Simulation summary

CuRhHf4 (P4/mmm), neutral missing Hf atom (v_Hf) (next to 4 Cu and 9 Hf), supercell size: 24 atoms by mBEEF -> density of states within about 0.4 eV of the Fermi level 0.838 states/eV per atom
AsP, Sb incorporated on the As sublattice (Sb_As) in a sheet, 1 in every 16 substituted by HSE06 -> computed widest gap near the Fermi level 2.418 eV, computed gap between filled and empty levels 2.418 eV
Al2CrHf3C2 (P3m1), neutral interstitial O (O_i), supercell size: 32 atoms by PBEsol+DMFT -> largest lasting moment of a d shell in the paramagnet 1.183 μB, largest instantaneous moment of a d shell 2.325 μB
Al12Mo (Im-3) by HSE06 -> density of states within about 0.4 eV of the Fermi level 0.265 states/eV per atom
Pd13Te3 (Fd-3m), Cu incorporated on the Pd sublattice (Cu_Pd) (next to 1 Te), 1 in every 26 substituted by HSE06 -> substitution energy 0.26 eV
Al4ZrSiO10 (Amm2) by HSE06 (remark: doubtful) -> mean electron mass 2.11 m_e
MgBa2B2O6 (R-3m) by HSE06 -> computed widest gap near the Fermi level 6.607 eV, computed gap between filled and empty levels 6.607 eV
CoUBa2O6 (Fm-3m) by GAM (remark: doubtful) -> computed band gap 0.00 eV